DFT (r2SCAN) predicts that Ca<sub>2</sub>CuO<sub>6</sub>Te (space group P2<sub>1</sub>/c, #14) has an atomic volume of 12 Å3/atom.